First-principles data

formula	symmetry	theory	result
Ba₆P₃Br₂Cl	P3̄m1, no. 164	r²SCAN	r2SCAN band gap before spin-orbit correction 1.42 eV
NaFe3V3O12	P1	r2SCAN+U	ratio of bulk to shear moduli (K/G) 2.43; longitudinal wave speed cL 6.21 km/s; transverse speed of sound 3.20 km/s; mean sound velocity vm 3.58 km/s; ΘD 456 K; κph,min 1.3 W/(m·K)
CePuO5	C2/c	r²SCAN	shortest Pu–O distance 1.86 Å; shortest Ce–O distance 2.15 Å
C₁₄H₂₆Cu₂N₄O₁₀	P1̄, no. 2	r2SCAN+rVV10	single-crystal elastic constant C11 23.3 GPa; single-crystal elastic constant C12 13.5 GPa; single-crystal elastic constant C13 25.6 GPa; single-crystal elastic constant C22 29.3 GPa; single-crystal elastic constant C23 20.9 GPa; single-crystal elastic constant C33 75.0 GPa
rhodium zinc boride (Rh₆Zn₂B)	Fm3̄m, no. 225	r²SCAN	⟨q_Bader⟩(Rh) -0.24 e; ⟨q_Bader⟩(Zn) 0.58 e; ⟨q_Bader⟩(B) 0.29 e
magnesium platinum germanide (Mg₂PtGe)	P6₃/mmc, no. 194	r²SCAN	⟨q_Bader⟩(Mg) 1.57 e; ⟨q_Bader⟩(Pt) -2.80 e; ⟨q_Bader⟩(Ge) -0.33 e
Y2Pt	C2/m	r²SCAN	⟨q_Bader⟩(Y) 1.19 e; ⟨q_Bader⟩(Pt) -2.38 e
hafnium manganese silicide (HfMnSi)	Pnma, no. 62	r²SCAN	modulus of rigidity (G) 105 GPa; modulus of elasticity 251 GPa; Poisson ratio (ν) 0.20; density 9.26 g/cc; bulk modulus 137 GPa; universal elastic anisotropy index 0.26